Calculated properties

compound, case, method, remark, result
amorphous Si61B39 oxynitride with 59% N, -, r2SCAN with HSE06's shift, a learned potential made the glass, computed Tauc band gap 4.746 eV; refractive index at 633 nm 1.749
a-Ga9As49Te10.1Se31.9 (at.%), -, r2SCAN+D3, a learned potential made the glass, energy of formation (E_form) -0.063 eV per atom
amorphous Ta62La38 oxide, -, r2SCAN+rVV10, a learned potential made the glass; this method failed its lab check; its conductivities tend to be low, k_AF (T = 100 K) 0.370 W/mK; k_AF (T = 150 K) 0.491 W/mK; k_AF (T = 200 K) 0.578 W/mK; k_AF (T = 250 K) 0.640 W/mK; k_AF (T = 400 K) 0.741 W/mK; k_AF (T = 500 K) 0.773 W/mK
amorphous La2Hf2O7, "Ru on Hf's site, mean over sites", DFT-HSE06, this method failed its lab check; a learned potential made the glass, "defect U_eff, charge state +1 1.47 eV; defect U_eff, charge state 0 0.75 eV; defect U_eff, charge state -1 0.56 eV"